crystal, space group, system, method, result
N1 Nd3 Se3, Pnma, -, r2SCAN+rVV10, D_calc 6.41 g/cc; energy relative to competing phases -7 meV atom⁻¹
B3 Ir4 Zn1, Pmmm, -, DFT-r2SCAN, ΔE_f -0.30 eV atom⁻¹
CsFeAs, P4/nmm, -, r2SCAN+rVV10, maximum atomic magnetic moment μ_max 2.96 Bohr magnetons; saturation magnetization 0.00 T; absolute value of the spin polarization at E_F 0.00 %; energetic preference for ferromagnetism over the lowest-lying alternative ordering -246 meV per magnetic atom
Ba3 Hf2 Se7, I4/mmm, -, r2SCAN+rVV10, magnetic moment per atom 0.00 Bohr magnetons per atom
LuZn3N3, P63/mmc, -, DFT-r2SCAN, electronic contribution to the dielectric constant from r2SCAN 7.60
TmPtGa5, P4/mmm, (102) surface, DFT-r2SCAN, surface energy σ 0.96 J/m²
C1 Si3, P-4m2, -, r2SCAN+rVV10, calculated energy gap 0.00 eV
CaZn11, I41/amd, -, DFT-r2SCAN, V/N 15.5 A^3/atom
Ga2Al3O8, C2/m, -, DFT-r2SCAN, modulus of rigidity (G) 86 GPa; E 225 GPa
Cu8H, Fm-3m, no spin, DFT-r2SCAN, D_calc 8.97 g/cc; cohesion energy 3.67 eV atom⁻¹; Fermi-level density of states 0.254 per eV per atom
Mg1 Ru2 Sc3, P4/mmm, -, DFT-PBEsol, V/N 18.4 A^3/atom
La2MnSb4, P-4m2, -, r2SCAN+rVV10, magnetic moment per atom 0.65 Bohr magnetons per atom
Hf2 Te3, R-3, -, DFT-r2SCAN, magnetic moment per atom 0.00 Bohr magnetons per atom
B24 Os1 Ti11, R-3m, -, DFT-r2SCAN, magnetic moment per atom 0.00 Bohr magnetons per atom
sodalite-type Sr4Al6O12Se, -, (110) face, DFT-r2SCAN, IP 3.80 eV
La2 Ni1, Pnma, "(010) face, treated as non-magnetic", DFT-PBEsol, surface energy σ 0.80 J/m²